Calculated properties

The band of the Si-O stretch of OH bonded to Si (mixed with the bend of OH bonded to Si; one mode per cell) at the reacting site after the step Hf-O-H* + SiH3(NiPr2) → Hf-O-SiH3* + HNiPr2 (earlier: HfCl4 binds at O-H and loses Cl as HCl, then H2O replaces the grafted group's Cl with OH, releasing HCl (three times)) on α-cristobalite SiO$_2$(101) slab bearing 4.9 single silanols (≡Si-OH) per square nanometer of surface (in-plane cell area of 1.6 nm²) was studied in r²SCAN+rVV10 (remark: the product may have lower forms), where its average bond length for the stretching mode equals 1.615 Å, its bond-projected interatomic force constant in Cartesian coordinates equals 27.9 eV/Å² and its share of the assigned vibration in the band equals 45 %. The band of the antisymmetric Hf-Cl stretch of Cl bonded to Hf (one mode per cell) at the reacting site after the step O-H* + HfCl4 → O-HfCl3* + HCl on (2×1)-reconstructed Si(100) surface with each dimer capped by one OH and one H and all OH on the same side of the row (in-plane cell area of 1.2 nm²) was studied in rev-vdW-DF2 (remark: the product may have lower forms), where its average bond length for the stretching mode equals 2.349 Å.